Simulation summary

Formula & Symmetry & Method & Remark & Result \\
\hline
Ca5SnTe6 & C2/m & r2SCAN+rVV10 & - & highest phonon frequency 221 cm-1; highest longitudinal phonon frequency at gamma 221 cm-1; mean phonon frequency 117 cm-1; Debye temperature of the mean phonon frequency 225 K; widest phonon gap 30 cm-1; zero point energy 21.8 meV/atom \\
CaAgF4 & I4/mcm & r2SCAN meta-GGA & - & highest phonon frequency 488 cm-1; highest longitudinal phonon frequency at gamma 480 cm-1; mean phonon frequency 241 cm-1; Debye temperature of the mean phonon frequency 462 K; widest phonon gap 0 cm-1; zero point energy 44.8 meV/atom \\
6H-perovskite Ba$_{3}$GdRu$_{2}$O$_{9}$ & - & r2SCAN meta-GGA & - & highest phonon frequency 784 cm-1; mean phonon frequency 288 cm-1; Debye temperature of the mean phonon frequency 552 K; widest phonon gap 56 cm-1; zero point energy 53.5 meV/atom; isochoric specific heat at 298 K 0.337 J/(g K) \\
MnIn2AlS6 & C2/c & r2SCAN meta-GGA & - & highest phonon frequency 402 cm-1; highest longitudinal phonon frequency at gamma 388 cm-1; mean phonon frequency 215 cm-1; Debye temperature of the mean phonon frequency 412 K; widest phonon gap 0 cm-1; zero point energy 39.9 meV/atom \\
Ta5As4 & I4/m & r2SCAN meta-GGA & - & highest phonon frequency 258 cm-1; mean phonon frequency 165 cm-1; Debye temperature of the mean phonon frequency 316 K; widest phonon gap 0 cm-1; zero point energy 30.7 meV/atom; isochoric specific heat at 298 K 0.176 J/(g K) \\
orthorhombic Sr$_{3}$As$_{4}$ & Fdd2, orthorhombic & r2SCAN+rVV10 & - & highest phonon frequency 239 cm-1; highest longitudinal phonon frequency at gamma 239 cm-1; mean phonon frequency 126 cm-1; Debye temperature of the mean phonon frequency 243 K; widest phonon gap 37 cm-1; zero point energy 23.5 meV/atom \\
orthorhombic Au$_{2}$(SeO$_{3}$)$_{2}$(SeO$_{4}$) & Cmc2$_{1}$, orthorhombic & r2SCAN+rVV10 & - & highest phonon frequency 969 cm-1; highest longitudinal phonon frequency at gamma 969 cm-1; mean phonon frequency 379 cm-1; Debye temperature of the mean phonon frequency 727 K; widest phonon gap 49 cm-1; zero point energy 70.5 meV/atom \\
rhombohedral Ti$_{2}$V(PO$_{4}$)$_{3}$ & R-3c, rhombohedral & r2SCAN+U & has imaginary modes; may be too low, without LO-TO splitting & highest phonon frequency 1075 cm-1 \\